Computed values

La-substituted wurtzite GaN (16.7% cation-site substitution) (stress-free, one quasi-random Ga40La8N48 cell, uniform polarization reversal through the layered hexagonal structure) was studied in PBEsol (remark: the same calculation in r2SCAN+rVV10 missed its lab check; real films switch at far lower fields), where its intrinsic coercive field from the path's steepest slope (forward) equals 31.2 MV/cm and its intrinsic coercive field from the path's steepest slope (backward) equals 30.1 MV/cm.
Sc- and Nb-codoped o-ZrO<sub>2</sub> (Pca2₁), Sc at 12.5% and Nb at 12.5% of the cation sublattice (stress-free, one quasi-random Zr24Sc4Nb4O64 cell, uniform polarization reversal with the polar and spacer layers swapping roles) was studied in PBEsol (remark: the same calculation in r2SCAN+rVV10 missed its lab check; another path to the same state is lower; real films switch at far lower fields), where its intrinsic coercive field from the path's steepest slope (forward) equals 13.0 MV/cm and its intrinsic coercive field from the path's steepest slope (backward) equals 12.9 MV/cm.